- monoclinic HfO2 [P21/c], Ca on Hf's site next to a vacancy of O, charge -1, spin 1/2, on the O site with 3 Hf at a mean 2.08 Å, about C1 symmetry, nucleus: Ca with 6 O at 2.18 to 2.35 Å, part of the defect, 4.01 Å from the atom with the most spin: HSE ⁴³Ca nuclear quadrupole coupling constant -4.81 MHz, η$_{EFG}$ 0.53, Voronoi spin population of the atom 0.124 electrons, atomic s spin population ρ$_s$ (PAW sphere) 0.009 electrons, spin-up minus spin-down p occupation in the atom's PAW sphere 0.004 electrons, d-projected spin magnetization within the atom's PAW sphere 0.018 electrons
- amorphous Ga2O3, O atom (bonded to 3 Ga; 2.86 Å from the defect) (the higher in coupling of 2 such) at interstitial H (charge +1; as a hydroxyl; nearest metals Ga at 2.5 Å, Ga at 2.5 Å, Ga at 2.8 Å, Ga at 2.9 Å and Ga at 3.2 Å): r²SCAN (remark: such values missed their lab check; a learned potential made the glass; includes a lasting rearrangement of the glass) NQCC C_Q for ¹⁷O 6.45 MHz, quadrupolar asymmetry 0.28
- TiAl$_3$ [No. 139], freestanding [100]-oriented nanowire, 1.29 nm in diameter,, D0_22, 32-atom repeat unit (Al$_{24}$Ti$_8$): r²SCAN (remark: magnetic here, unlike the bulk, perhaps spuriously) mean relative bond-length change Δd/d$_0$ on relaxing the ideal bulk-truncated structure -1.1 %, maximum internuclear distance across the wire 11.9 Å
- Si$_{22}$C$_{22}$O$_{33}$H$_{66}$ supercell representing low-k OSG (SiCOH) with one terminal methyl per Si, reaction Si-O + CH3OH → Si-OCH3 + H-O of one molecule with one Si-O bond, minimum from a search over such bonds: r2SCAN+rVV10 (remark: this method missed its lab check on reaction energies; the glass is a bond-switching model) ΔE$_{rxn}$ (vs. free molecule + empty glass, negative = favourable) -0.46 eV
- near-interface carbon interstitial in Al$_2$O$_3$/4H-SiC(0001), 1.7 Å into the 4H-SiC from interface 2, the C face, (000-1), of 4H-SiC against Al2O3, bonded to 2 C at charge +2, bonded to 2 C + 1 Si at charge -2: HSE (remark: one site in one model; the defect moves or rebonds away from this site) total spin magnetic moment (q = -1) 1 Bohr magnetons, closest-neighbor bond length of the C atom, to another C, charge state -1 1.532 Å, Q(C) from IAO analysis, charge state -1 -0.36 e, maximum Hirshfeld spin moment on a single atom (C), charge state -1 0.45 Bohr magnetons
- 3C-SiC [No. 216], interstitial H neighboring antisite C on the Si sublattice, 3C polytype, charge 0, C3v symmetry, local vibrational mode: the 3rd highest of 5, mostly of atoms other than the defect's H and C, degenerate, in a phonon gap: HSE06 at r2SCAN's lattice (remark: its lab check passed, but had no case like this) wave number within the harmonic approximation 729 cm⁻¹
- amorphous InGaZnO4 with 6.9 OH per nm², reaction O-H* + SiMe3(NHSiMe3) → O-SiMe3* + SiMe3(NH2) (first ligand exchange), 1.16 nm² cell: HSE06-D3(BJ)//r2SCAN+rVV10 (remark: r2SCAN+rVV10 missed its lab check on barriers; one patch of a glass that a learned potential made) forward barrier from the adsorbed state 1.24 eV, energy of the activated complex with the isolated reactants taken as zero -0.24 eV, reverse barrier height measured from the adsorbed product state 1.75 eV, overall energy barrier including desorption (largest rise from any state to a subsequent one) 1.24 eV
- a-InGaZnO (In:Ga:Zn = 1:3:2), O atom (bonded to 1 In and 2 Ga; 2.85 Å from the defect) at an O vacancy with one H 2.2 Å away (charge -1; as H on metal; the missing O was bonded to 3 Ga; the metals nearest to the vacant site are Ga at 1.6 Å, Ga at 1.6 Å, Ga at 2.5 Å, Ga at 3.2 Å and Ga at 3.3 Å): r²SCAN (remark: such values missed their lab check; a learned potential made the glass; metals trap two of the electrons, and in HSE06 such forms are almost never as stable as charge +1) NQCC C_Q for ¹⁷O 5.14 MHz, quadrupolar asymmetry 0.10
- protonolysis reaction Al(C$_2$H$_5$)(OH)$_2$(g) + H$_2$O(g) → Al(OH)$_3$(g) + C$_2$H$_6$(g): ωB97M-V//ωB97X-D3(BJ) Eckart tunnelling correction κ for the highest-energy TS at 100 °C 1, Eckart tunnelling correction κ for the highest-energy TS at 200 °C 1, Eckart tunnelling correction κ for the highest-energy TS at 300 °C 1, Eckart tunnelling correction κ for the highest-energy TS at 400 °C 1
- initially bare Mo(100), then modified (added N: 10.1 per nm²), recoil ejection of N from the surface, kick along the outward normal to the N atom, which has 5 N-Mo bonds to the surface and is outermost, 0.79 nm² cell at 0 K, one trajectory after a recoil of 7.976 eV: r2SCAN molecular dynamics ΔE$_{pot}$ at 5.26 fs 1.14 eV, ΔE$_{pot}$ at 11.23 fs 3.25 eV, ΔE$_{pot}$ at 17.38 fs 5.01 eV, ΔE$_{pot}$ at 27.39 fs 6.26 eV, ΔE$_{pot}$ at 43.31 fs 6.73 eV, ΔE$_{pot}$ at 62.54 fs 6.93 eV
- antipolar orthorhombic (Pbca) Hf0.5Zr0.5O2 with Sc on 12.5% of the cation sites and compensating vacancies on 3.12% of the O sites, clamped to the polar phase's (111) plane at 0% biaxial strain, in its own lowest orientation, one quasi-random Hf14Zr14Sc4O62 cell: GGA-PBEsol (remark: not checked against measurements) min(a$_{pc}$, b$_{pc}$, c$_{pc}$) 5.013 Å, intermediate-length cell edge in the pseudocubic setting 5.083 Å, largest pseudocubic lattice parameter 5.207 Å
- a-InGaZnO (In:Ga:Zn = 10:1:1), O atom (neighbours Ga at 1.80 Å (which has 4 O), In at 2.07 Å (6 O), In at 2.10 Å (6 O)), defect-free quenched configuration #6, spectral broadening 1 eV, measured ZnO peak used as the energy calibration standard: r2SCAN with half a core hole (remark: not checked against measurements; a learned potential made the glass) oxygen K-edge photoabsorption cross section at peak 1 of 5 1.16 Mb, σ$_{abs}$ at O K-edge peak 2 of 5 0.96 Mb, photoabsorption cross-section σ at the 3rd of 5 O K-edge peaks 0.91 Mb, O K-edge NEXAFS peak height (absolute cross section, 4th of 5 peaks) 0.84 Mb, O K-edge NEXAFS peak height (absolute cross section, 5th of 5 peaks) 0.41 Mb
- single-layer GaInSe$_2$Te with the α-In$_2$Se$_3$ structure, layer sequence Se–Ga–Te–In–Se from the bottom, the polar form is the one with its fourfold metal below, in a form with one fourfold metal, as in the polar form, but sheared, on its own relaxed lattice: DFT-LDA (remark: not checked against measurements; rough, as the gap is nearly or fully closed; the gap closes away from the polar form, so it's sensitive to the k-mesh) relative energy with respect to the polar structure -1.54 meV per 5-atom cell
- transfer of one oxygen atom from adsorbed IrO(acac) to the Ir(100) surface to leave adsorbed Ir(acac), acac: acetylacetonate: harmonic transition-state theory on rev-vdW-DF2 (remark: this method missed its lab check on barriers) log10 of the forward rate constant in s⁻¹ at 200 °C 5.5, log10 of the forward rate constant in s⁻¹ at 300 °C 6.8, log10 of the forward rate constant in s⁻¹ at 400 °C 7.8, log10 of the site-normalized backward rate constant in s⁻¹ at unit coverages, 300 °C 4.4
- elementary step SiH$_3$SiH$_2$* + * → SiH$_3$* + SiH$_2$* on Si-terminated Mo$_5$Si$_3$(110): RPBE//rev-vdW-DF2 reaction barrier measured from the adsorbed reactant 0.49 eV
- Ti3SiC2 [P63/mmc], La migration by the vacancy mechanism, on Si's site, paired with a vacancy of Si: r²SCAN (remark: not checked against measurements) solute–vacancy binding energy (positive = attractive) -0.05 eV
- isolated Nb atom on a suspended pristine 1T-HfSe$_2$ monolayer: HSE06+rVV10 on r2SCAN+rVV10 geometries (remark: the same calculation in r2SCAN+rVV10 missed its lab check; may not be converged) depth of the deepest binding site below the free-atom energy (positive if bound) 4.14 eV, transition-state energy for penetration relative to the free atom -1.84 eV
- β-Si$_3$N$_4$(0001) with OH and NH coverages of 6.0 and 6.0 nm⁻², etch step (*N)Si(OH)3 + H2O(g) → *NH + Si(OH)4(g) (H2O breaking the last Si-N back bond, with a neighbouring group of the surface as the proton's relay; once the site has reacted with 2 H2O), computational cell spanning 1.50 nm² in the surface plane: r2SCAN+rVV10 (remark: the reference surface relaxed to a lower form; the surface is metastable, as it has a lower form) new nitrogen–hydrogen bond length in the product, shorter of two 1.01 Å, interatomic distance of the longer newly formed N-H bond in the product 1.01 Å
- polar Pca2_1 Hf$_{0.5}$Zr$_{0.5}$O$_2$(001) slab between the Ti faces of two TiN(111) electrodes shorted together, 8 cation planes thick, ordered alloy, rock-salt TiN strained to fit the film, abrupt single-domain model, polarization counted from cubic fluorite, with W in place of all the outermost cations and 1 O added for each outermost cation at its top interface, polarized toward the top interface: LDA on r2SCAN+rVV10 geometries (remark: not checked against measurements; sensitive to spin) out-of-plane E-field in the film (negative if depolarizing) 6.6 MV/cm
- cubic Y$_2$O$_3$, Cu replacing Y, charge +2, spin 1, on the Y site with 6 O at a mean 2.28 Å, about C1 symmetry, nucleus: Cu with 4 O at 1.85 to 1.90 Å, part of the defect, 3.05 Å from the atom with the most spin: DD-PBE0 on HSE06 geometries (remark: not checked against measurements; a lower, rearranged state exists) ⁶³Cu quadrupole coupling constant C$_Q$ 98.9 MHz
- tetragonal rutile SnO$_2$, Sb replacing Sn neighboring Ga replacing Sn, ground-state configuration in each charge state: HSE (remark: the pair may not be bound; the supercell may bias an open shell's anisotropy; not checked against measurements) lowest of the three principal elastic dipole components, charge +2, Fermi level pinned to the VBM (positive = lattice dilation) -12.4 eV, intermediate principal value of the elastic dipole tensor (positive = expansive) for charge state +2, Fermi level at the VBM -7.3 eV, highest elastic dipole principal value for the defect with charge +2, Fermi level at the top of the valence band (expansion positive) 2.2 eV
- MgO [No. 225], Mg-site vacancy neighboring F replacing O, charge +1, spin 1, about Cs symmetry, nucleus: O with 6 Mg at 2.05 to 2.14 Å, 5.91 Å from the atom with the most spin: r2SCAN on HSE06 geometries (remark: HSE06, which gave the structure, may spread the hole too far) ¹⁷O C$_Q$ -0.66 MHz, Voronoi spin population of the atom 0.035 electrons
- zincblende GaAs [No. 216], Pt replacing Ga, charge +1, spin 1, about Cs symmetry, nucleus: As with 4 Ga at 2.45 to 2.46 Å, 6.16 Å from the atom with the most spin, mean of 2 alike: PBEsol on HSE06 geometries (remark: the ground state is unsure; sensitive to the k-mesh) Voronoi spin population of the atom 0.027 electrons
- wurtzite GaN, Cd replacing Ga neighboring As replacing N, charge 0, spin 1/2, about Cs symmetry, nucleus: Ga with 4 N at 1.93 to 1.95 Å, 4.93 Å from the atom with the most spin, mean of 2 alike: HSE (remark: the isotropic part lacks core polarization) ⁶⁹Ga isotropic hyperfine coupling 14.0 MHz, axial hyperfine coupling constant b of ⁶⁹Ga (with A∥ = a + 2b) 2.34 MHz
- GaN (space group P63mc) doped with 2.7×10²¹ cm⁻³ Zr (6.25% of the Ga sublattice), neutral dopants arranged periodically, fixed undoped r2SCAN cell, without spin-orbit interaction: HSE06 on r2SCAN geometries (remark: this method missed its lab check; dopant states pin the Fermi level, so the carrier count is an estimate) optical effective mass along the c axis (undoped host, rigid bands, same electron concentration) 0.476 m₀, conductivity effective mass perpendicular to c (pristine host, rigid-band model, same electron density) 0.537 m₀
- diamond cubic Si [No. 227], substitutional I, charge state +2, 1 unpaired electron, free-carrier scattering neglected: r2SCAN + T-matrix and Boltzmann transport (remark: this method missed its lab check on dopants that give free carriers; leaves out scattering by the defect's spin or reorientation) defect density required to reduce the lattice thermal conductivity by 10% at 300 K 1.7e+18 cm^-3, defect density required to reduce the lattice thermal conductivity by 50% at 300 K 3.6e+19 cm^-3
- zinc-blende GaP [F-43m], N on P's site next to interstitial H, charge -1, C2v symmetry, local vibrational mode: the 4th highest of 6: r²SCAN (remark: the cell may be too small) fractional contribution of the defect's nitrogen atom to the kinetic energy of the mode 0.91, fraction of the mode's kinetic energy on a Ga atom 2.00 Å from the defect's N atom (larger fraction of 2 such atoms) 0.03, kinetic energy fraction of the mode localized on the smaller contributor of the 2 Ga neighbors at 2.00 Å from the defect N 0.03, displacement angle θ relative to ⟨110⟩ (defect N) 0 °
- adsorbed SiH$_4$ reacting with adsorbed Cl to give adsorbed SiH$_3$ plus adsorbed HCl on the Si-terminated (10-12) surface of NbSi$_2$ precovered with 9.1 Cl per nm², 1.53 nm² of surface per periodic cell: RPBE//rev-vdW-DF2 (remark: the layer has a lower arrangement that the search missed; the barrier may be too high, as the path starts above the reactants' lowest state; the surface itself rearranges; the layer rearranges into a higher form than its reference, and a lower one may exist; the search may have missed a lower arrangement of the layer; may include a further rebuilding of the surface; it binds differently on the clean surface; the clean surface's value is doubtful) ΔΔE_TS (covered − clean, each vs. gas phase) 3.00 eV
- C [Fd-3m], N on C's site next to a vacancy of C, charge 0, spin 1/2, about Cs symmetry, nucleus: C with 4 C at 1.53 to 1.55 Å, 2.42 Å from the atom with the most spin, mean of 2 alike, the lower in isotropic coupling's size of 2 such: r2SCAN on HSE06 geometries (remark: may be spin-contaminated; in a test radical the isotropic part was over 25% off the all-electron value) ¹³C isotropic hyperfine parameter a$_{iso}$ 36.6 MHz, dipolar ¹³C hyperfine coupling constant T (A∥ = a$_{iso}$ + 2T) 5.13 MHz
- zincblende Si$_{0.5}$Ge$_{0.5}$, Pt replacing Si, an ordered alloy, charge +1, spin 1/2, about C3v symmetry, nucleus: Pt with 4 Ge at 2.42 to 2.43 Å, part of the defect and with the most spin: r2SCAN on HSE06 geometries (remark: transition-metal guests' couplings missed their lab check; sensitive to the k-mesh; much of the isotropic part may be the PAW potential's error; the orbital term is left out, and may be large; in a test radical the isotropic part was over 25% off the all-electron value) isotropic ¹⁹⁵Pt hyperfine coupling constant A$_{iso}$ -249 MHz
- ordered Hf$_{0.5}$Zr$_{0.5}$O$_2$ [No. 7], O-site vacancy neighboring Mg replacing Hf, polar orthorhombic phase, Hf and Zr in alternate (001) planes, charge +1, spin 1/2, on the O site with 2 Hf and 1 Zr at a mean 2.11 Å, about C1 symmetry, nucleus: Hf with 7 O at 2.03 to 2.28 Å, 3.16 Å from the atom with the most spin: PBEsol on HSE06 geometries (remark: this charge is never the stable one; the isotropic part lacks core polarization) A$_{iso}$(¹⁷⁷Hf) -1.26 MHz, ¹⁷⁷Hf dipolar HFC A$_{dip}$ (A∥ = A$_{iso}$ + 2A_dip) 0.44 MHz
- diffusion of the pair of substitutional Al and a vacancy on Si sites along the (131) twin boundary in C54 TiSi2, a shortest, c longest: r²SCAN (remark: not checked against measurements) diffusion barrier along [10-1] 1.41 eV, migration activation energy in-plane, at right angles to [10-1] 1.84 eV, excess migration barrier over bulk for the easiest direction 0.64 eV, migration barrier in the easiest direction minus the bulk's, plus the segregation energy -0.84 eV